Computed values

Formula & Space group & Case & Theory & Remark & Result \\
\hline
Ga$_{2}$AlBSb$_{4}$ & P-42m, no. 111 & - & PET-OMat-S (machine-learned potential) & - & formation energy 0.08 eV/atom \\
VBiO$_{5}$ & C2/c, no. 15 & - & GLLB-SC & - & calculated band gap 2.40 eV \\
NbMoSeTe$_{3}$ & P3m1, no. 156 & -1.5% (0001) biaxial strain & r²SCAN+rVV10 & - & lattice constant a 3.509 Å; lattice constant c 13.95 Å; density 7.265 g/cm³; mean distance to the nearest neighbour 2.686 Å; shortest distance from Nb to its first shell of neighbours 2.587 Å; longest distance from Nb to its first shell of neighbours 2.799 Å \\
rubidium tellurate & I4/mmm, no. 139 & - & SevenNet-l3i5 (machine-learned potential) & - & bulk modulus 38 GPa \\
GeIBr2 & C2/m & - & optB88-vdW & - & hole mass (harmonic mean over directions) 2.290 m_e \\
LiIn$_{2}$AsTe$_{2}$ & I-4m2, no. 119 & - & r²SCAN+D4 & without LO-TO splitting & highest zone-center phonon frequency 333 cm-1 \\
LaAuZnSb2 & P3m1 & - & GGA-PBEsol & - & elastic constant C44 21.30 GPa; Poisson's ratio (Hill average) 0.300; longitudinal speed of sound in a polycrystal 3.449 km/s; transverse speed of sound in a polycrystal 1.845 km/s; elastic Debye temperature 204.9 K \\
HfPtGe & P6$_{3}$mc, no. 186 & - & HSE06 hybrid DFT & - & density of states within about 0.2 eV of the Fermi level 0.203 states/eV per atom \\
Sn2PbGeSe2Te2 & Pm & - & TM & doubtful: it includes the strain energy of another functional's geometry & formation energy -0.32 eV/atom \\
Sr$_{2}$Li$_{2}$HfSe$_{5}$ & C2/m, no. 12 & - & GGA-PBEsol & - & density 5.362 g/cm³; mean distance to the nearest neighbour 2.650 Å; lattice constant b 4.014 Å; lattice constant c 10.09 Å; β of the conventional cell 121.2 ° \\
TiSiP$_{2}$ & Pm, no. 6 & - & GGA-PBEsol & - & mean distance from the Ti site to its 9 nearest neighbours 2.616 Å \\
titanium & P6/mmm, no. 191 & -1.2% strain applied along the [1-100] axis & r2SCAN meta-GGA & doubtful: the average over energy may be far from the value at the Fermi level itself, and can even change the other way & density of states within about 0.2 eV of the Fermi level 0.837 states/eV per atom \\
AgAl$_{5}$ & P2/m, no. 10 & - & GGA-PBEsol & - & lowest optical phonon at the zone centre (negative if imaginary) 79.97 cm⁻¹ \\
LaAuSb$_{2}$ & P4/nmm, no. 129 & - & PET-MAD-S 1.6 (machine-learned potential) & - & lowest optical phonon at the zone centre (negative if imaginary) 33.10 cm⁻¹ \\
Hf$_{2}$RhPt$_{3}$ & P4mm, no. 99 & - & HSE06 hybrid DFT & - & lowest optical phonon at the zone centre (negative if imaginary) 63.10 cm⁻¹ \\
MgNi3Sc4 & Im-3m & - & PET-OMAD-S (machine-learned potential) & - & transverse speed of sound in a polycrystal 3.118 km/s; elastic Debye temperature 405.8 K \\